DFT results

When the K0.5Na0.5Ta0.5Nb0.5O3–Sr0.5Ba0.5TiO3 heterointerface on a (001) SrTiO3 substrate is calculated with a dielectric-dependent hybrid + SOC, the hole barrier from the first layer into the second is -0.390 eV, the calculated first layer's gap is 3.52 eV and the calculated second layer's gap is 3.30 eV. When GaN(11-20) [P6_3mc] covered by Lu2WO6(100) [P2/c] is calculated with r²SCAN+rVV10, the work of separation is 1.25 J/m², the shortest distance across is 1.88 Å and the interface dipole is -1.31 eV. We ran r²SCAN+rVV10 on P21/m MoTe2(001) on Fm-3m Pd(111) and found that its work of separation is 1.84 J/m², its shortest distance across is 2.58 Å and its contact potential is -0.564 eV. We ran r²SCAN+rVV10 on TiO2(100) [P4_2/mnm] covered by BiAlO3(11-20) [R3c] and found that its work of separation is 2.01 J/m², its shortest distance across is 1.84 Å and its interface dipole is -0.531 eV. We ran DFT-r2SCAN on NiSi in contact with Ge(001) and found that its interface energy is 1.28 J/m². When La3CS2 [Fddd] is calculated with DFT-r2SCAN, the mass that the first step takes up as Al is 1.6 %. When an Au(100) [Fm-3m]/SrZn2P2(0001) [P-3m1] Schottky contact is calculated with r²SCAN+rVV10 with HSE06 band edges (remark: this method failed a lab check: a barrier's change between two metals on one substrate), the electron barrier is 0.822 eV and the hole barrier is 0.623 eV. When InGaSb2(100) [P-4m2] [zincblende (110)] with a GaN(110) [F-43m] overlayer is calculated with r²SCAN+rVV10 with HSE06 band edges, the valence offset (film less substrate) is -2.07 eV and the conduction offset (film less substrate) is 0.819 eV.